Calculated properties

rev-vdW-DF2 gives MnSeS in P3m1 ((1,1) superlattice) a net spin moment of 0.90 μB/atom.

DFT-r2SCAN predicts that Co3Pt in P4/mmm has a net spin moment of 1.54 μB/atom.

DFT-r2SCAN gives NbCrB₃ in C2/m ((2,2) superlattice) a net spin moment of 0.34 μB/atom.

DFT-HSE06 gives D03 Fe₃Ga in Fm-3m (remark: doubtful: the cells may be in different spin or electronic states, so their differences needn't come from the stated change) a net spin moment of 2.12 μB/atom.

vdW-DF2 predicts that HfTiCu₃ in P2₁/m ((2,2) superlattice) has a net spin moment of 0.05 μB/atom.

DFT-r2SCAN predicts that Pt4NiCu3 in P4/mmm has a net spin moment of 0.25 μB/atom.

BLYP gives ZrTiMn4 in F-43m a net spin moment of 0.41 μB/atom.

rMS-RPBEl predicts that VFeNi₂ in P4/mmm (remark: doubtful) has a net spin moment of 0.22 μB/atom.